Simulation summary

low-density amorphous InGaZnO4 (5.53 g/cm³), O atom (neighbours Ga at 1.91 Å (which has 3 O), Zn at 1.95 Å (3 O), Zn at 2.06 Å (4 O), Zn at 2.14 Å (4 O); 2.7 Å from the defect) at an O vacancy (charge +1; the missing O was bonded to 2 Ga and 3 Zn; nearest metals Ga at 1.6 Å, Zn at 2.3 Å, Zn at 2.4 Å, Ga at 2.4 Å and Zn at 2.4 Å) by LAK on r²SCAN geometries (remark: a learned potential made the glass; this form is never the stable one in HSE06) → net s spin on the atom (in its PAW sphere) 0.009 electrons, net p spin on the atom (in its PAW sphere) 0.068 electrons